unsupported 5-cation-layer (111) slab cleaved from ferroelectric o-Hf0.5Zr0.5O2 (Pca21), polar axis c, Hf and Zr in alternate planes, with 2 × (F⁻ added on the positive face and O replaced by F on the negative face) per 45 Å² cell by r2SCAN+rVV10 (remark: not checked against measurements; it may have no barrier to the lower form; only metastable) => interplanar spacing of cation planes 1 and 2, indexed from the surface the polarization points toward 2.928 Å, interplanar spacing of cation planes 2 and 3, indexed from the surface the polarization points toward 2.873 Å, interplanar spacing of cation planes 3 and 4, indexed from the surface the polarization points toward 2.900 Å, interplanar spacing of cation planes 4 and 5, indexed from the surface the polarization points toward 3.003 Å
isolated slab with 5 metal-atom layers built from bulk non-polar Pbcn ZrO2 in the (111) orientation, indexed on a 5.0 × 5.6 × 5.2 Å cell, in-plane lattice relaxed, with areas as cut, bare by r2SCAN+rVV10 (remark: not checked against measurements; the Pbcn crystal isn't quite a minimum; the film left that phase as it relaxed, and what it became depends on the search) => distance between cation planes 1 and 2, counting inward from the surface (average of top and bottom faces) 3.510 Å, distance between cation planes 2 and 3, counting inward from the surface (average of top and bottom faces) 3.521 Å
freestanding (100)-oriented antipolar Pbca HfO2 thin film with a thickness of 6 cation layers, indexed on a 10.0 × 5.2 × 5.0 Å cell, with 3 H2O taken up on each face per 26 Å² cell by r2SCAN+rVV10 (remark: not checked against measurements) => distance between cation planes 1 and 2, counting inward from the surface (average of top and bottom faces) 2.295 Å, distance between cation planes 2 and 3, counting inward from the surface (average of top and bottom faces) 2.686 Å, distance between cation planes 3 and 4, counting inward from the surface (average of top and bottom faces) 2.301 Å